KNa₃Cl₄ (Pm3̄m)
functional: r²SCAN+rVV10
density ρ: 2.14 g/cc
energy relative to competing phases: 48 meV atom⁻¹
cohesive energy (E_coh): 3.33 eV per atom